| Formula | Symmetry | System | Functional | Remark | Result |
|---|---|---|---|---|---|
| HfNb2Sn | P21/m | (100) surface, 12.7 Å film | hybrid DFT (HSE06) | - | D(E) averaged from about 0.2 eV below to about 0.2 eV above EF 0.670 states/eV per atom |
| W2B | I4/mcm | (101) surface, 7.2 Å film | AM05 | doubtful: it includes the strain energy of another functional's geometry | γ_surf 3.86 J/m2 |